DFT results

Formula	System	Functional	Remark	Result
amorphous Al$_2$O$_3$ with 7.2×10¹⁴ OH/cm²	reaction C3H7Cl2OSi* + H* → C3H8Cl2OSi at a full inhibitor layer of trichloro(propyl)silane (bound by Si(nPr)Cl3 + H* → SiC3H7Cl2* + HCl; 2.7 per nm²), in-plane cell area 1.11 nm²	transition-state theory on r2SCAN+rVV10	this method missed its lab check on layers' densities and losses; one patch of a glass that a learned potential made; the slab has a lower form	forward Arrhenius activation energy at 250 °C 0.66 eV; base-10 logarithm of the forward frequency factor in s⁻¹ at 250 °C 12.4; decadic logarithm of the rate constant for the forward step in s⁻¹ at 250 °C 6.1; log10(k$_{rev}$/s⁻¹) at 250 °C 12.8; Arrhenius activation energy of the gaseous product's desorption step, 250 °C 0.96 eV; log10 of the product desorption prefactor in s⁻¹ (250 °C) 18.5
amorphous HfO2 with 6.7 OH per nm²	reaction C3H9OSi* + H* → C3H10OSi at a full inhibitor layer of (dimethylamino)trimethylsilane (bound by SiMe3(NMe2) + H* → SiC3H9* + C2H7N; 2.5 per nm²), 1.19 nm² cell	transition-state theory on r2SCAN+rVV10	this method missed its lab check on layers' densities and losses; one patch of a glass that a learned potential made	forward Arrhenius activation energy at 250 °C 0.71 eV; base-10 logarithm of the forward frequency factor in s⁻¹ at 250 °C 12.4; decadic logarithm of the rate constant for the forward step in s⁻¹ at 250 °C 5.6; Arrhenius activation energy of the gaseous product's desorption step, 250 °C 1.41 eV; log10 of the product desorption prefactor in s⁻¹ (250 °C) 18.4; log10 of the first-order rate constant for desorption of the gaseous product in s⁻¹ at 250 °C 4.9